{"formula": "YWN3", "sg": "R3c", "case": "at 2.5 GPa", "xc": "DSH+SOC", "computed Eg [eV]": 2.3}